{"compound": "SrMnGeO5", "space_group": "Pnnm", "method": "r2SCAN+U", "volume per atom [Å^3/atom]": 13.3}